Q: What does DFT-r2SCAN give for SrZn4 (Cmcm)?
A: The G-modulus is 24.4 GPa, the Young modulus is 63.8 GPa, the lateral contraction ratio ν is 0.31, the ρ is 5.79 g/cc, the bulk modulus under hydrostatic loading is 55.5 GPa and the universal anisotropy index (5G_V/G$_R$ + K$_V$/K$_R$ − 6) is 0.95.

Q: What does DFT-r2SCAN give for Sc2AlSi2 (P4/mbm)?
A: The G-modulus is 80.4 GPa, the Young modulus is 193 GPa, the lateral contraction ratio ν is 0.20, the ρ is 3.32 g/cc, the bulk modulus under hydrostatic loading is 108 GPa and the universal anisotropy index (5G_V/G$_R$ + K$_V$/K$_R$ − 6) is 0.26.

Q: What does r²SCAN+U give for Sr2MnGe2O7 (P-421m)?
A: The G-modulus is 30.4 GPa, the Young modulus is 81.0 GPa, the lateral contraction ratio ν is 0.33, the ρ is 4.42 g/cc, the bulk modulus under hydrostatic loading is 80.3 GPa and the universal anisotropy index (5G_V/G$_R$ + K$_V$/K$_R$ − 6) is 0.31.

Task: estimate the r²SCAN+U result for Ni$_3$O$_4$ (C2/m).
Answer: G-modulus 83.2 GPa, Young modulus 213 GPa, lateral contraction ratio ν 0.28, ρ 5.79 g/cc, bulk modulus under hydrostatic loading 162 GPa and universal anisotropy index (5G_V/G$_R$ + K$_V$/K$_R$ − 6) 0.16

Task: estimate the DFT-r2SCAN result for Ba2TaO4 (I4/mmm).
Answer: G-modulus 56.9 GPa, Young modulus 148 GPa, lateral contraction ratio ν 0.30, ρ 7.70 g/cc, bulk modulus under hydrostatic loading 124 GPa and universal anisotropy index (5G_V/G$_R$ + K$_V$/K$_R$ − 6) 0.58

Q: What does r²SCAN+rVV10 give for NiSnBi (R$\bar{3}$m)?
A: The G-modulus is 18.3 GPa, the Young modulus is 49.7 GPa, the lateral contraction ratio ν is 0.35, the ρ is 9.38 g/cc, the bulk modulus under hydrostatic loading is 53.2 GPa and the universal anisotropy index (5G_V/G$_R$ + K$_V$/K$_R$ − 6) is 2.6.

Q: What does DFT-r2SCAN give for ordered Sr$_{0.25}$Ca$_{0.75}$S (Cmmm)?
A: The G-modulus is 40.6 GPa, the Young modulus is 99.0 GPa, the lateral contraction ratio ν is 0.22, the ρ is 2.88 g/cc, the bulk modulus under hydrostatic loading is 58.8 GPa and the universal anisotropy index (5G_V/G$_R$ + K$_V$/K$_R$ − 6) is 0.28.

Q: What does DFT-r2SCAN give for ErNi₉In₂ (#127)?
A: The G-modulus is 68.7 GPa, the Young modulus is 180 GPa, the lateral contraction ratio ν is 0.31, the ρ is 9.64 g/cc, the bulk modulus under hydrostatic loading is 159 GPa and the universal anisotropy index (5G_V/G$_R$ + K$_V$/K$_R$ − 6) is 0.12.

Task: estimate the DFT-r2SCAN result for U3Pt4 (R-3).
Answer: G-modulus 24.4 GPa, Young modulus 68.6 GPa, lateral contraction ratio ν 0.41, ρ 16.7 g/cc, bulk modulus under hydrostatic loading 122 GPa and universal anisotropy index (5G_V/G$_R$ + K$_V$/K$_R$ − 6) 0.19

Q: What does DFT-r2SCAN give for Y$_3$MgC (Pm$\bar{3}$m)?
A: The G-modulus is 50.6 GPa, the Young modulus is 122 GPa, the lateral contraction ratio ν is 0.21, the ρ is 4.05 g/cc, the bulk modulus under hydrostatic loading is 70.3 GPa and the universal anisotropy index (5G_V/G$_R$ + K$_V$/K$_R$ − 6) is 0.01.

Task: estimate the DFT-r2SCAN result for Hf3ZrZn8 (P3m1).
Answer: G-modulus 74.7 GPa, Young modulus 186 GPa, lateral contraction ratio ν 0.24, ρ 9.80 g/cc, bulk modulus under hydrostatic loading 120 GPa and universal anisotropy index (5G_V/G$_R$ + K$_V$/K$_R$ − 6) 0.00

Q: What does r²SCAN+rVV10 give for SrCa4Se5 (C2/m)?
A: The G-modulus is 35.5 GPa, the Young modulus is 86.9 GPa, the lateral contraction ratio ν is 0.22, the ρ is 4.00 g/cc, the bulk modulus under hydrostatic loading is 52.1 GPa and the universal anisotropy index (5G_V/G$_R$ + K$_V$/K$_R$ − 6) is 0.44.

Task: estimate the r²SCAN+U result for CaMg$_{14}$CoO$_{16}$ (P4/mmm).
Answer: G-modulus 124 GPa, Young modulus 296 GPa, lateral contraction ratio ν 0.20, ρ 3.74 g/cc, bulk modulus under hydrostatic loading 162 GPa and universal anisotropy index (5G_V/G$_R$ + K$_V$/K$_R$ − 6) 0.11

Q: What does DFT-r2SCAN give for CuHPO3·2H2O (P212121)?
A: The G-modulus is 20.3 GPa, the Young modulus is 53.7 GPa, the lateral contraction ratio ν is 0.33, the ρ is 2.73 g/cc, the bulk modulus under hydrostatic loading is 50.0 GPa and the universal anisotropy index (5G_V/G$_R$ + K$_V$/K$_R$ − 6) is 0.84.

Q: What does DFT-r2SCAN give for CdSc$_2$S$_4$ thiospinel?
A: The G-modulus is 26.8 GPa, the Young modulus is 72.1 GPa, the lateral contraction ratio ν is 0.34, the ρ is 3.51 g/cc, the bulk modulus under hydrostatic loading is 76.8 GPa and the universal anisotropy index (5G_V/G$_R$ + K$_V$/K$_R$ − 6) is 0.80.

Q: What does DFT-r2SCAN give for NdAu2Si2 (I4/mmm)?
A: The G-modulus is 55.8 GPa, the Young modulus is 145 GPa, the lateral contraction ratio ν is 0.30, the ρ is 10.4 g/cc, the bulk modulus under hydrostatic loading is 122 GPa and the universal anisotropy index (5G_V/G$_R$ + K$_V$/K$_R$ − 6) is 0.48.

Task: estimate the DFT-r2SCAN result for Sc7S (Cmcm).
Answer: G-modulus 38.9 GPa, Young modulus 97.2 GPa, lateral contraction ratio ν 0.25, ρ 3.20 g/cc, bulk modulus under hydrostatic loading 64.5 GPa and universal anisotropy index (5G_V/G$_R$ + K$_V$/K$_R$ − 6) 0.28

Task: estimate the DFT-r2SCAN result for Ba$_2$Bi$_2$O$_5$ (P4/mmm).
Answer: G-modulus 33.8 GPa, Young modulus 89.6 GPa, lateral contraction ratio ν 0.33, ρ 7.90 g/cc, bulk modulus under hydrostatic loading 83.4 GPa and universal anisotropy index (5G_V/G$_R$ + K$_V$/K$_R$ − 6) 5.0

Q: What does DFT-r2SCAN give for CaLaGa$_4$ (Immm)?
A: The G-modulus is 48.1 GPa, the Young modulus is 115 GPa, the lateral contraction ratio ν is 0.19, the ρ is 5.38 g/cc, the bulk modulus under hydrostatic loading is 60.8 GPa and the universal anisotropy index (5G_V/G$_R$ + K$_V$/K$_R$ − 6) is 0.24.

Task: estimate the r²SCAN+rVV10 result for Fr$_2$NbOCl$_5$ (I4mm).
Answer: G-modulus 7.3 GPa, Young modulus 18.9 GPa, lateral contraction ratio ν 0.29, ρ 4.48 g/cc, bulk modulus under hydrostatic loading 14.9 GPa and universal anisotropy index (5G_V/G$_R$ + K$_V$/K$_R$ − 6) 0.59

Q: What does DFT-r2SCAN give for Mo$_2$Pt$_9$Zn (P4/mmm)?
A: The G-modulus is 98.2 GPa, the Young modulus is 261 GPa, the lateral contraction ratio ν is 0.33, the ρ is 18.4 g/cc, the bulk modulus under hydrostatic loading is 258 GPa and the universal anisotropy index (5G_V/G$_R$ + K$_V$/K$_R$ − 6) is 0.31.

Task: estimate the r²SCAN+rVV10 result for CaSc$_2$Te$_4$ (Imma).
Answer: G-modulus 27.3 GPa, Young modulus 67.1 GPa, lateral contraction ratio ν 0.23, ρ 4.91 g/cc, bulk modulus under hydrostatic loading 41.3 GPa and universal anisotropy index (5G_V/G$_R$ + K$_V$/K$_R$ − 6) 0.51

Q: What does DFT-r2SCAN give for Sc$_3$ZrZn$_2$ (P4/mmm)?
A: The G-modulus is 42.6 GPa, the Young modulus is 108 GPa, the lateral contraction ratio ν is 0.27, the ρ is 4.85 g/cc, the bulk modulus under hydrostatic loading is 77.0 GPa and the universal anisotropy index (5G_V/G$_R$ + K$_V$/K$_R$ − 6) is 1.5.

Task: estimate the DFT-r2SCAN result for V$_2$WGe$_6$ (C222).
Answer: G-modulus 119 GPa, Young modulus 282 GPa, lateral contraction ratio ν 0.19, ρ 9.03 g/cc, bulk modulus under hydrostatic loading 149 GPa and universal anisotropy index (5G_V/G$_R$ + K$_V$/K$_R$ − 6) 0.04

Q: What does r²SCAN+U give for CuCrAsO$_6$ (P4$_2$nm)?
A: The G-modulus is 88.7 GPa, the Young modulus is 235 GPa, the lateral contraction ratio ν is 0.33, the ρ is 5.64 g/cc, the bulk modulus under hydrostatic loading is 222 GPa and the universal anisotropy index (5G_V/G$_R$ + K$_V$/K$_R$ − 6) is 2.1.

Q: What does DFT-r2SCAN give for SrVSbO$_6$ (P$\bar{3}$1c)?
A: The G-modulus is 43.6 GPa, the Young modulus is 115 GPa, the lateral contraction ratio ν is 0.32, the ρ is 4.80 g/cc, the bulk modulus under hydrostatic loading is 92.7 GPa and the universal anisotropy index (5G_V/G$_R$ + K$_V$/K$_R$ − 6) is 1.7.

Q: What does DFT-r2SCAN give for ZrAuB (Cmcm)?
A: The G-modulus is 109 GPa, the Young modulus is 275 GPa, the lateral contraction ratio ν is 0.26, the ρ is 11.5 g/cc, the bulk modulus under hydrostatic loading is 188 GPa and the universal anisotropy index (5G_V/G$_R$ + K$_V$/K$_R$ − 6) is 0.64.

Task: estimate the DFT-r2SCAN result for D022 HfAl$_3$ (I4/mmm).
Answer: G-modulus 93.7 GPa, Young modulus 221 GPa, lateral contraction ratio ν 0.18, ρ 6.33 g/cc, bulk modulus under hydrostatic loading 114 GPa and universal anisotropy index (5G_V/G$_R$ + K$_V$/K$_R$ − 6) 0.48

Task: estimate the DFT-r2SCAN result for Y$_5$AgIn$_4$ (P4/mmm).
Answer: G-modulus 28.6 GPa, Young modulus 74.6 GPa, lateral contraction ratio ν 0.30, ρ 6.47 g/cc, bulk modulus under hydrostatic loading 63.0 GPa and universal anisotropy index (5G_V/G$_R$ + K$_V$/K$_R$ − 6) 2.1

Q: What does DFT-r2SCAN give for DyMoO$_4$F (P2$_1$/c)?
A: The G-modulus is 41.3 GPa, the Young modulus is 108 GPa, the lateral contraction ratio ν is 0.31, the ρ is 5.82 g/cc, the bulk modulus under hydrostatic loading is 93.7 GPa and the universal anisotropy index (5G_V/G$_R$ + K$_V$/K$_R$ − 6) is 0.14.

Task: estimate the DFT-r2SCAN result for YPdIn2 (I4mm).
Answer: G-modulus 44.8 GPa, Young modulus 115 GPa, lateral contraction ratio ν 0.29, ρ 8.11 g/cc, bulk modulus under hydrostatic loading 90.2 GPa and universal anisotropy index (5G_V/G$_R$ + K$_V$/K$_R$ − 6) 0.16

Q: What does DFT-r2SCAN give for KBe$_2$B$_3$O$_7$ (C2/c)?
A: The G-modulus is 40.9 GPa, the Young modulus is 99.8 GPa, the lateral contraction ratio ν is 0.22, the ρ is 2.42 g/cc, the bulk modulus under hydrostatic loading is 46.6 GPa and the universal anisotropy index (5G_V/G$_R$ + K$_V$/K$_R$ − 6) is 2.8.